With GGA-PBEsol, we obtain for the Σ3 (112)[1-10] symmetric tilt grain boundary in rock-salt MgO (remark: from thin grains and few k-points, so it can be tenths of an eV off) a highest occupied level relative to the bulk valence band maximum of 0.22 eV and a lowest empty level relative to the bulk conduction band minimum of -1.02 eV.

With GGA-PBEsol, we obtain for the Σ3 (110) twist grain boundary in diamond-cubic Si (remark: from thin grains and few k-points, so it can be tenths of an eV off) a highest occupied level relative to the bulk valence band maximum of -0.05 eV and a lowest empty level relative to the bulk conduction band minimum of 0.12 eV.

With r2SCAN meta-GGA, we obtain for the Σ83 (119)[1-10] symmetric tilt grain boundary in diamond-cubic C (remark: from thin grains and few k-points, so it can be tenths of an eV off; a lower structure may exist) a highest occupied level relative to the bulk valence band maximum of -0.32 eV and a lowest empty level relative to the bulk conduction band minimum of -0.26 eV.

Calculations on the (201) twin boundary in β-Ga2O3 with r2SCAN meta-GGA (remark: from thin grains and few k-points, so it can be tenths of an eV off; may depend on the cell's size) yield a highest occupied level relative to the bulk valence band maximum of 0.28 eV and a lowest empty level relative to the bulk conduction band minimum of -0.01 eV.

Calculations on the [010]-axis (101) symmetric tilt GB in rutile-structured SnO₂ with r2SCAN meta-GGA (remark: from thin grains and few k-points, so it can be tenths of an eV off) yield a highest occupied level relative to the bulk valence band maximum of -0.07 eV and a lowest empty level relative to the bulk conduction band minimum of -0.03 eV.

With GGA-PBEsol, we obtain for the (-131) twin boundary in monoclinic HfO2 (remark: from thin grains and few k-points, so it can be tenths of an eV off) a highest occupied level relative to the bulk valence band maximum of -0.04 eV and a lowest empty level relative to the bulk conduction band minimum of 0.14 eV.

With r2SCAN meta-GGA, we obtain for the (212) twin boundary in rutile TiO2 (remark: from thin grains and few k-points, so it can be tenths of an eV off; the two grains' band edges are offset, which narrows the gap; may depend on the cell's size) a highest occupied level relative to the bulk valence band maximum of -0.13 eV and a lowest empty level relative to the bulk conduction band minimum of 0.11 eV.

With r2SCAN meta-GGA, we obtain for the diamond-cubic Ge Σ3 (771)/(113)[11̄0] ATGB (remark: from thin grains and few k-points, so it can be tenths of an eV off; the two grains' band edges are offset, which narrows the gap; a lower structure may exist) a highest occupied level relative to the bulk valence band maximum of -0.09 eV and a lowest empty level relative to the bulk conduction band minimum of -0.13 eV.